Simulation summary

## PdSnS4 [P2/m], Ag substituting for Pd, 12.5% Ag
rVV10 results
average DOS within approximately ±0.4 eV of the Fermi level: 0.217 states/eV per atom

## AlCu2Ag [Pm, monoclinic]
DFT (r2SCAN) results
unit-cell parameter a: 4.543 Å
lattice parameter b: 2.779 Å
c lattice constant: 8.942 Å
conventional unit-cell parameter β: 101.6 °

## CsCuBr3 [I4/mmm], (100) surface, 3.7 Å film
PET-OMat-S (machine-learned potential) results
surface energy γ: 0.11 J/m²

## Au4NiY5(101) slab [P4/mmm, tetragonal], 13.8 Å film
DFT (r2SCAN) results
average DOS within approximately ±0.2 eV of the Fermi level: 0.659 states/eV per atom

## FeLiSiO4 [Pc, monoclinic], neutral oxygen vacancy (site 3 of 4), 28-atom cell, from the pure elements
hybrid DFT (HSE06) results
E_form: 5.62 eV

## GaNi5Se2 [I4/mmm, tetragonal]
DFT (r2SCAN) results
average DOS within approximately ±0.2 eV of the Fermi level: 0.509 states/eV per atom

## NbLi3O4(100) slab [I4/mmm, tetragonal], 4.1 Å film
hybrid DFT (HSE06) results
electron affinity χ: 1.76 eV

## Mo3TaC2N2(11-20) slab [P-6m2, hexagonal], 7.2 Å film
DFT (r2SCAN) results
average DOS within approximately ±0.2 eV of the Fermi level: 0.452 states/eV per atom

## MoCrCN [P-3m1, trigonal]
PET-OMat-S (machine-learned potential) results
minimum optical phonon frequency ω_min at the Γ point (imaginary modes negative): 129.2 cm^-1

## Nb3TiCN3 [Pm-3m, cubic], sulfur on the carbon site, 1 in 4
DFT-PBEsol results
substitutional energy: 1.33 eV

## Ni2PdPt [R-3m, rhombohedral]
DFT-PBEsol results
average DOS within approximately ±0.2 eV of the Fermi level: 1.515 states/eV per atom
average vF: 2.938 10⁵ m/s
spin polarisation of the electronic states near the Fermi level: -71.04 %
modulus of rigidity (Hill average): 96.06 GPa
Young's modulus (Voigt–Reuss–Hill average): 253.0 GPa
stiffness matrix element C11: 376.8 GPa

## Sn2SiGe2 [Cm]
hybrid DFT (HSE06) results
enthalpy of formation: 0.09 eV/atom

## SnCdGe2O7 [Imma, orthorhombic], copper on the cadmium site, 1 in 4
DFT-PBEsol results
cell spin magnetic moment: 1 Bohr magnetons
largest on-site spin moment: 0.596 Bohr magnetons

## PtCd2Ag2 [Cm]
DFT-PBEsol results
average DOS within approximately ±0.4 eV of the Fermi level: 0.315 states/eV per atom
mixing energy relative to PtAg4 and PtCd4 in the I4/m structure: -62.07 meV per atom

## Al3Ga2As2Sb3(11-20) slab [R3m, rhombohedral], 6.3 Å film
HSE12s results
calculated band gap: 0.62 eV

## Pt2B [P63/mmc, hexagonal], lithium on the platinum site, 1 in 16
DFT (r2SCAN) results
substitutional energy: -0.97 eV